Simulation summary

Compound; Space group; Case; Theory; Remark; Formation energy [eV]
NbWIr6; P-6m2; neutral Ir vacancy (site 1 of 2), 24-atom cell, from the pure elements; HSE06; doubtful: it includes the strain energy of another functional's geometry; 3.21
Ag3GeS4; I-42m; neutral He_i, 32 atoms per supercell, pure elements as reference; PET-OMAD-S (machine-learned potential); -; 0.77
intermetallic MgZr4Cu; P4/mmm; neutral Zr_Cu, 24 atoms per supercell, pure elements as reference; PBEsol; -; 1.57
RuCu4Al5; Cm; neutral Cu vacancy (next to 6 Al, 3 Cu and 1 Ru), 30-atom cell, from the pure elements; PBEsol; -; 1.47
Ga3In5SSe7; P1; neutral In_i, 32 atoms per supercell, pure elements as reference; PET-OMAD-S+D3(BJ) (machine-learned potential); -; 1.27
As2Ga3In4Sb5; P1; neutral In_As (next to 4 Ga and 2 In), 28 atoms per supercell, pure elements as reference; GAM; doubtful: it includes the strain energy of another functional's geometry; 0.49
intermetallic AuCu4Sn; F-43m; neutral V_Sn, 24 atoms per supercell, pure elements as reference; HSE06; doubtful: it includes the strain energy of another functional's geometry; 1.32
SrIn8; I4/mmm; neutral Sr interstitial, 27-atom cell, In-rich; PBEsol; doubtful: the cells may differ in a second way, such as a distortion that only some of them made, so their differences needn't come from the stated change; 1.00
Hf3PtCu2Zn3; P31m; neutral Pt-on-Zn antisite, 27-atom cell, from the pure elements; HSE06; doubtful: it includes the strain energy of another functional's geometry; -1.26
hafnium zirconium oxide Hf3ZrO; P1; neutral O_i, 30 atoms per supercell, pure elements as reference; r²SCAN; doubtful; -5.61
FrTl2Cl3; I4/mmm; neutral Fr vacancy, 30-atom cell, from the pure elements; r²SCAN+rVV10; -; 4.77
Ga3In5S4Se4; P1; neutral S_Se (site 3 of 4), 32 atoms per supercell, pure elements as reference; rVV10; -; -0.35
samarium nickel silicide SmNi2Si2; I4/mmm; neutral Si_Ni, 25 atoms per supercell, pure elements as reference; HSE06; doubtful: it includes the strain energy of another functional's geometry; -0.46
SnGe4SSe4; Cm; neutral Se interstitial, 30-atom cell, from the pure elements; LDA; doubtful: it includes the strain energy of another functional's geometry; 1.88
calcium iridium silicide Ca2Ir3Si; R-3m; neutral V_Ir, 24 atoms per supercell, pure elements as reference; r²SCAN+rVV10; -; 1.46
intermetallic Hf5Pt3; I4/mcm; neutral V_Hf (15-fold site), Hf-rich limit, 32-atom supercell; PET-OMat-S (machine-learned potential); -; 2.23
intermetallic Pd3Sn; I4/mmm; neutral Sn_Pd (site 2 of 2), Pd-rich limit, 32-atom supercell; r²SCAN; -; 3.25
paraelectric ISSb; Pnma; neutral Sb_i, 24 atoms per supercell, pure elements as reference; r²SCAN+D3(BJ); -; 3.06
TiNi4Au; F-43m; neutral Ti vacancy, 24-atom cell, from the pure elements; r²SCAN-L; doubtful: it includes the strain energy of another functional's geometry; 4.14
intermetallic RhAuCu14; Amm2; neutral Au_Cu (site 1 of 7), 48 atoms per supercell, pure elements as reference; PBEsol; -; -0.03
La6RhP2S3; C2/m; neutral S vacancy (site 2 of 2), 36-atom cell, from the pure elements; SevenNet-l3i5 (machine-learned potential); -; 4.29
SnGe4Si; Pm; neutral Sn vacancy (next to 4 Ge), 24-atom cell, from the pure elements; HSE06; doubtful: it includes the strain energy of another functional's geometry; 2.59
Cs2O6PdTe; P-3m1; neutral Kr_i, 30 atoms per supercell, pure elements as reference; HSE06; doubtful: it includes the strain energy of another functional's geometry; 2.33
In4N3As; P3m1; neutral In vacancy (site 2 of 4), 32-atom cell, from the pure elements; PBEsol; doubtful; 3.18
Ba2SeH2; P-3m1; neutral H interstitial, 30-atom cell, from the pure elements; PBEsol; -; 1.49
magnesium cadmium mercury telluride MgCd3Hg4Te8; Pm; neutral V_Te (site 6 of 8), 32 atoms per supercell, pure elements as reference; PBEsol; -; 2.05
calcium magnesium copper phosphide Ca2Mg2CuP3; P63/mmc; neutral P_Cu, 48 atoms per supercell, pure elements as reference; PBEsol; -; 1.15
intermetallic PdCuSn4; Fmmm; neutral Cu_Sn, 24 atoms per supercell, pure elements as reference; PET-MAD-S 1.6 (machine-learned potential); -; 0.19
intermetallic Pt4Ag; R-3m; neutral V_Pt (next to 3 Ag and 9 Pt), Ag-rich limit, 35-atom supercell; PBEsol; -; 1.31
YZn2Ga2; P4/nmm; neutral Ga-on-Zn antisite (4-fold site), 30-atom cell, from the pure elements; r²SCAN+D3(BJ)-ATM; -; 0.00
CdHgSeTe; P3m1; neutral Hg_Te (next to 3 Cd and 1 Hg), 32 atoms per supercell, pure elements as reference; LDA; doubtful: it includes the strain energy of another functional's geometry; 2.97
barium platinum nickel germanide Ba2Pt4NiGe3; P-4m2; neutral V_Ge (5-fold site), 30 atoms per supercell, pure elements as reference; r²SCAN; -; 1.37